third transition state in the aqueous cleavage of the Ta-N bond of TaO(OH)2-NHTaO(OH)2 (a cluster model of the oxidised surface of a nitride of Ta) by H2O2 (keeping its O-O bond), 3 further explicit waters, etchant at 1 mol/L, a path on which the metal first binds the new group; at this point: Ta-N breaks by ωB97M-V/SMD//B3LYP-D4 → Ta-N WBO (bond to leaving group) 0.07, IAO net charge q(Ta) of the central atom 1.90 e, charge of the departing N atom in the intrinsic atomic orbital basis -0.96 e